Computed values

hybrid DFT (HSE06) predicts that the Ti–S complex (TiHf–SO) in monoclinic HfO2 (P21/c, monoclinic) (charge +1, spin 1/2, on the O site with 3 Hf at a mean 2.08 Å, about C1 symmetry, nucleus: S with 1 O at 2.27 Å, 1 Ti at 2.32 Å and 3 Hf at 2.49 to 2.87 Å, part of the defect and with the most spin) (remark: this charge is never the stable one; the isotropic part lacks core polarization) has a smallest-magnitude principal value of the ³³S hyperfine tensor of -10.7 MHz, an intermediate-magnitude principal value of the ³³S hyperfine tensor of -11.1 MHz and a sulfur-33 hyperfine interaction principal value of greatest magnitude of 147 MHz.